compound	space group	theory	r2SCAN work of adhesion to Ag(001) [J/m^2]	r2SCAN wetting ratio with Ag(001)
SnHf<sub>3</sub>O<sub>8</sub>	#3	r²SCAN	1.00	0.50